DFT results

type-I clathrate Na₄Si₂₃ was studied in r2SCAN, where its Si 3p contribution to N(EF) in states per eV per Si atom equals 0.20.
CaMg₂Pd₂ (space group I4/mmm) was studied in r2SCAN, where its Ca 3d contribution to N(EF) in states per eV per Ca atom equals 0.27 and its Pd 4d contribution to N(EF) in states per eV per Pd atom equals 0.11.
Pd₄Ga (space group Fdd2) was studied in r2SCAN, where its Pd 4d contribution to N(EF) in states per eV per Pd atom equals 0.42, its Ga 4s contribution to N(EF) in states per eV per Ga atom equals 0.083 and its Ga 4p contribution to N(EF) in states per eV per Ga atom equals 0.28.
Sr2MgZn4Ge3 (space group P-4m2) was studied in r2SCAN, where its Sr 4d contribution to N(EF) in states per eV per Sr atom equals 0.29, its Zn 3d contribution to N(EF) in states per eV per Zn atom equals 0.009, its Ge 4s contribution to N(EF) in states per eV per Ge atom equals 0.017 and its Ge 4p contribution to N(EF) in states per eV per Ge atom equals 0.27.
Within r2SCAN, Y₇SiS₅ (space group Cmcm) is found to have an Y 4d contribution to N(EF) in states per eV per Y atom of 0.76, a Si 3p contribution to N(EF) in states per eV per Si atom of 0.094 and a S 3p contribution to N(EF) in states per eV per S atom of 0.061.
Pd3Bi2As (space group Cmc21) was studied in r2SCAN, where its Pd 4d contribution to N(EF) in states per eV per Pd atom equals 0.26, its Bi 6s contribution to N(EF) in states per eV per Bi atom equals 0.050, its Bi 6p contribution to N(EF) in states per eV per Bi atom equals 0.47, its As 4s contribution to N(EF) in states per eV per As atom equals 0.067 and its As 4p contribution to N(EF) in states per eV per As atom equals 0.37.
BaTiTe₃ (space group C222₁) was studied in r2SCAN+rVV10, where its Ba 5d contribution to N(EF) in states per eV per Ba atom equals 0.032, its Ti 3d contribution to N(EF) in states per eV per Ti atom equals 0.36, its Te 5s contribution to N(EF) in states per eV per Te atom equals 0.003 and its Te 5p contribution to N(EF) in states per eV per Te atom equals 0.13.
CuRuO4 (space group I41/a) was studied in r2SCAN+U+rVV10, where its Cu 3d contribution to N(EF) in states per eV per Cu atom equals 0.19, its Ru 4d contribution to N(EF) in states per eV per Ru atom equals 0.77 and its O 2p contribution to N(EF) in states per eV per O atom equals 0.23.
Ca₈NiAu₂ (space group C2/m) was studied in r2SCAN, where its Ca 3d contribution to N(EF) in states per eV per Ca atom equals 0.56, its Ni 3d contribution to N(EF) in states per eV per Ni atom equals 0.22 and its Au 5d contribution to N(EF) in states per eV per Au atom equals 0.033.
Within r2SCAN, Ti₄Rh₅Cu (space group P4/mmm) is found to have a Ti 3d contribution to N(EF) in states per eV per Ti atom of 0.87, a Rh 4d contribution to N(EF) in states per eV per Rh atom of 0.51 and a Cu 3d contribution to N(EF) in states per eV per Cu atom of 0.039.
Sc₆Zn₅Ga (space group Cmmm) was studied in r2SCAN, where its Sc 3d contribution to N(EF) in states per eV per Sc atom equals 1.21, its Zn 3d contribution to N(EF) in states per eV per Zn atom equals 0.022, its Ga 4s contribution to N(EF) in states per eV per Ga atom equals 0.012 and its Ga 4p contribution to N(EF) in states per eV per Ga atom equals 0.22.
Within r2SCAN, ScZr₄Pt₅Sn₅ (space group R3m) is found to have a Sc 3d contribution to N(EF) in states per eV per Sc atom of 0.91, a Zr 4d contribution to N(EF) in states per eV per Zr atom of 0.45, a Pt 5d contribution to N(EF) in states per eV per Pt atom of 0.063, a Sn 5s contribution to N(EF) in states per eV per Sn atom of 0.007 and a Sn 5p contribution to N(EF) in states per eV per Sn atom of 0.20.
MnRu4Al3 (space group Pmmm) was studied in r2SCAN, where its Mn 3d contribution to N(EF) in states per eV per Mn atom equals 0.36, its Ru 4d contribution to N(EF) in states per eV per Ru atom equals 1.14 and its Al 3p contribution to N(EF) in states per eV per Al atom equals 0.18.
ThTiSi₃ (space group P6₃/mmc) was studied in r2SCAN, where its Th 6d contribution to N(EF) in states per eV per Th atom equals 0.31, its Th 5f contribution to N(EF) in states per eV per Th atom equals 0.39, its Ti 3d contribution to N(EF) in states per eV per Ti atom equals 1.16 and its Si 3p contribution to N(EF) in states per eV per Si atom equals 0.18.
Within r2SCAN, Ta₃AsTe₃ (space group P6₃/m) is found to have a Ta 5d contribution to N(EF) in states per eV per Ta atom of 0.43, an As 4s contribution to N(EF) in states per eV per As atom of 0.003, an As 4p contribution to N(EF) in states per eV per As atom of 0.093, a Te 5s contribution to N(EF) in states per eV per Te atom of 0.003 and a Te 5p contribution to N(EF) in states per eV per Te atom of 0.072.
YMgPdAu (space group F-43m) was studied in r2SCAN, where its Y 4d contribution to N(EF) in states per eV per Y atom equals 1.03, its Pd 4d contribution to N(EF) in states per eV per Pd atom equals 0.17 and its Au 5d contribution to N(EF) in states per eV per Au atom equals 0.071.